Simulation summary

- Bi1 H1 Sr1 Zn1 (space group #156): HSE calculated minimum vertical gap between the valence and conduction bands 1.07 eV, D_calc 6.66 g/cc, energy relative to the most stable decomposition products -61 meV per atom
- N4 Sr1 Ta2 (space group #4): HSE E_f -1.18 eV/atom